Computed values

[LAK] monoclinic ZnPb2O3 [C2/m]: formation energy from the elements = -1.4 eV per atom
[LDA] GaBNSb [P-6m2], at 1 GPa (remark: doubtful): density of states within about 0.2 eV of the Fermi energy = 0.068 states/eV per atom
[PBE] tetragonal Al2NiNb [I-4m2]: lowest zone-center optical phonon frequency (negative if imaginary) = 131.1 cm^-1
[PET-MAD-S 1.6 (machine-learned potential)] rhombohedral HgLi [R-3m]: formation energy from the elements = -0.3 eV per atom; vs lab value: HgLi (Pm-3m): formation enthalpy -20.8 kcal/mol
[r2SCAN] monoclinic GaTlMg10 [C2]: V/N = 22 Å3/atom
[PBE] hexagonal ReTiS4 [P-6m2]: density of states within about 0.2 eV of the Fermi energy = 0.721 states/eV per atom
[HSE06@PBE] GaLu3O6 [R3]: calculated Eg = 5.5 eV
[PET-OMAD-S+D3(BJ) (machine-learned potential)] rhombohedral ZrGe2N4 [R3m], +3% uniaxial strain along [0001]: V/N = 11 Å3/atom